{"compound": "(100) Ga₄AlPAs₄ surface", "space_group": "Imm2, orthorhombic", "system": "slab thickness = 6.0 Å", "method": "HSE06@PBE", "calculated minimum direct band gap [eV]": 1.179}
{"compound": "(112̄0) CuPt-ordered InGaAs₂ surface", "system": "slab thickness = 8.3 Å", "method": "HSE06", "calculated minimum direct band gap [eV]": 1.695, "experiment": "Ga0.5In0.5As (alloy, F-43m): band gap 0.72 eV (polycrystal, 300 K, direct, n = 5e16 to 2.5e18 cm-3, photoconductivity)"}